Computed values

Within r2SCAN+rVV10, a Pca2_1 Hf0.5Zr0.5O2 (010) slab in vacuum (2 cation layers) (polar axis c, Hf and Zr in alternate planes, in-plane lattice relaxed, with areas as cut, bare) (remark: not checked against measurements; the film left that phase as it relaxed, and what it became depends on the search) is found to have a smaller principal in-plane strain with respect to bulk, tensile positive of -10.30 %, an algebraically larger principal in-plane strain from the bulk lattice, tensile positive of 7.71 % and an energy saved by letting the in-plane lattice relax of 489.0 meV per cation.